Calculated properties

At the PBEsol level, Si: the Si(001) surface with 1 O, 1 Si and 1 H added, structure fd04fc shows an energy relative to the starting structure of -0.10 eV.